First-principles data

* Cs2PtBi2 (Cmcm), with the lattice vectors of Cs2PtSb2: DFT (r2SCAN) shear modulus (VRH average) 7.13 GPa, aggregate Young's modulus Y (VRH) 18.91 GPa, Poisson's ratio ν_H in the Hill approximation 0.327, polycrystalline longitudinal elastic wave velocity v_l 1.955 km s⁻¹, transverse elastic wave velocity in the polycrystal 0.991 km s⁻¹
* CdSn4Se5 (I4/mmm): hybrid DFT (HSE06) calculated VBM–CBM gap 0.00 eV
* MgVO3 (Cmcm): MACE-MPA-0 (machine-learned potential) shear modulus (VRH average) 33.29 GPa, aggregate Young's modulus Y (VRH) 90.06 GPa, Poisson's ratio ν_H in the Hill approximation 0.353, polycrystalline longitudinal elastic wave velocity v_l 7.222 km s⁻¹, transverse elastic wave velocity in the polycrystal 3.446 km s⁻¹, elastic-constant Debye temperature T_D 472.1 K
* RbKCl2F12 (R-3), (11-20) in-plane biaxial strain of -2%: DFT (r2SCAN) calculated VBM–CBM gap 3.50 eV
* Ni2AgAl4 (I4mm): PET-OMat-S (machine-learned potential) (remark: without LO-TO splitting) highest-frequency Γ mode without LO–TO splitting 413 1/cm
* HfZrN2O (I4mm): SevenNet-0+D3(BJ) (machine-learned potential) atomic volume 17.6 Å3/atom
* FeTlAl (I4mm): DFT-PBEsol (remark: doubtful) c lattice constant 9.712 angstrom
* PSb2Te4 (R-3m): DFT (LDA) C33 67.50 GPa, C44 27.35 GPa, Poisson's ratio ν_H in the Hill approximation 0.378, polycrystalline longitudinal elastic wave velocity v_l 3.292 km s⁻¹, transverse elastic wave velocity in the polycrystal 1.459 km s⁻¹, elastic-constant Debye temperature T_D 160.6 K